Calculated properties

[scalar-relativistic r²SCAN] isolated H⁰–Si⁰ atom pair, lowest state identified, spin-unrestricted SCF: twice the total spin projection (2S_z) at 0.6 Å = 1, twice the total spin projection (2S_z) at 0.7 Å = 1, twice the total spin projection (2S_z) at 0.8 Å = 1, twice the total spin projection (2S_z) at 0.9 Å = 1, twice the total spin projection (2S_z) at 1 Å = 1, twice the total spin projection (2S_z) at 1.1 Å = 1
[scalar-relativistic CCSD(T)] isolated Cl⁰–Rb⁰ atom pair, lowest state identified, spin-unrestricted SCF (remark: unlike r2SCAN's): twice the total spin projection (2S_z) at 1.1 Å = 0.00
[scalar-relativistic Hartree-Fock] isolated Mo⁰–In⁰ atom pair, lowest state identified, spin-unrestricted SCF (remark: unlike r2SCAN's): twice the total spin projection (2S_z) at 1.1 Å = 3, twice the total spin projection (2S_z) at 1.2 Å = 3, twice the total spin projection (2S_z) at 1.4 Å = 3, twice the total spin projection (2S_z) at 1.8 Å = 5, twice the total spin projection (2S_z) at 2.4 Å = 7, twice the total spin projection (2S_z) at 2.6 Å = 7
[scalar-relativistic r²SCAN] isolated Ca⁰–Lu⁰ atom pair, lowest state identified, spin-unrestricted SCF: twice the total spin projection (2S_z) at 1.3 Å = 3, twice the total spin projection (2S_z) at 1.4 Å = 3, twice the total spin projection (2S_z) at 1.5 Å = 3, twice the total spin projection (2S_z) at 1.6 Å = 3, twice the total spin projection (2S_z) at 1.8 Å = 3, twice the total spin projection (2S_z) at 2 Å = 3